Simulation summary

| crystal | symmetry | case | experiment | functional | calculated band gap [eV] |
|---|---|---|---|---|---|
| zinc-blende ZnSe | F-43m | -1.5% biaxial strain in the (001) plane | unstrained ZnSe (F-43m): band gap = 2.8 eV (bulk) | HSE06@PBE | 2.40 |
| LaLuCO | R3m, rhombohedral | -1.5% uniaxial strain along [0001] | - | r2SCAN meta-GGA | 0.29 |
| In5AlP4As2 | Cm, monoclinic | +1% biaxial strain in the (001) plane | - | DFT (PBEsol) | 0.39 |
| GaScAlN3 | I4mm, tetragonal | - | - | DFT (PBE) | 0.84 |
| CdMgBr2I2 | Pmm2, orthorhombic | +1.2% shear strain between [010] and [001] | - | HSE06@PBE | 3.19 |
| RbBiO2 | R-3m, rhombohedral | - | - | GW (G0W0@PBE) | 1.45 |
| carbon (C) | - | free-standing 2D crystal, -1.2% biaxial strain in its plane | - | DFT (PBEsol) | 0.00 |
| BiInGa2O6 | R3, rhombohedral | +3.6% shear strain between [1-100] and [0001] | - | PBE0@PBE | 3.65 |
| NbZrN2 | P4/mmm, tetragonal | on the lattice of HfZrN2 | - | optB86b-vdW | 0.00 |
| RuCo5 | P2/m, monoclinic | +0.5% uniaxial strain along [010] | - | revPBE | 0.00 |
| cadmium selenide (CdSe) | P6_3mc, hexagonal | on the lattice of CdS | unstrained CdSe (P63mc): band gap = 1.7 eV (bulk) | HSE06@PBE | 1.80 |
| Li2TaNbO6 | P4mm | - | - | DFT (PBE) | 1.78 |
| Ga4Se3S | P3m1, trigonal | - | - | PBE+D3(BJ) | 0.98 |
| In3GaTe2Se2 | P3m1, trigonal | - | - | r²SCAN+D3(BJ) | 0.39 |
| CoIrCl6 | - | free-standing 2D crystal, +2.25% biaxial strain in its plane | - | HSE03 | 2.13 |
| potassium hexahydridoplatinate (K2PtH6) | Fm-3m, cubic | - | - | HSE06@PBE | 4.99 |